Calculated properties

PBEsol ΔSCF on r2SCAN+rVV10 geometries predicts that a surface Ir atom (bonded to 9 Ir, and to O of the adsorbate; 1.2 Å below the adsorbate-free surface's top heavy atom) beside intact adsorbed O2 on p(2×2)-O/Ir(111) (0.25 ML, fcc hollow) (adsorbate coverage of 0.98 per nm²) has a core-level Ir 4f7/2 binding energy (from the Fermi level, calibrated to one measured line) of 60.61 eV and a core-level Ir 4f7/2 binding-energy shift (relative to the substrate's own line) of -0.19 eV.